Within HSE06, near-interfacial V_O defect containing 2 added H atoms, a-Al2O3 on a-SiO2 (depth in a-Al2O3 = 5.2 Å, relative to interface 1) (remark: one site in one model; a metastable level; the passivant doesn't stay bonded at the defect; this method missed its lab check) is found to have an E_t − E_v (+1/0), a-Al2O3 of 1.74 eV.